At the r2SCAN+U level, Rb2W2O7 (P21/c) shows a bulk modulus K of 57 GPa.
At the HSE06+D3 level, Cd1 Ga9 Sb9 Se1 (R3m) shows an atomic volume of 27.6 Å3/atom.
According to r2SCAN, quasi-harmonic to first order, As2 Co1 La1 Ni1 (I4̄m2) has a direction-averaged linear expansion coefficient α_L(300 K) computed with the r2SCAN functional of 11.4 ppm/K, a mean linear CTE (300–1000 K, r2SCAN) of 12.0 ppm/K, a mode-averaged Grüneisen parameter at room temperature calculated with the r²SCAN functional of 1.45 and a constant-volume thermal pressure coefficient at room temperature from the r2SCAN functional of 3.25 MPa/K.
At the PBEsol level, N4 Sc1 Zr3 (Pm3̄m) shows a bulk modulus K of 258 GPa.
According to r²SCAN, In6 Mo1 O12 (R3̄) has an E_form of -1.88 eV atom⁻¹.
At the r2SCAN+rVV10 level, Ni2 Sn2 Sr1 (P4/nmm) shows an E_form of -0.42 eV atom⁻¹.
At the the Bethe-Salpeter equation (on r2SCAN's bands) level, B1 Ga1 Li2 S4 (I4̄) (gap: HSE06) shows a S_1 exciton binding energy (BSE) of 0.178 eV, an energy spacing from the lowest singlet exciton (S_1) to the first nondark one of 178 meV and an energy of the lowest singlet exciton relative to the lowest triplet of 25.8 meV.
According to strained cells' stresses (r2SCAN+rVV10), Ga2 P4 Sr3 (C2/c) has an AMSET input longitudinal modulus of 100 GPa.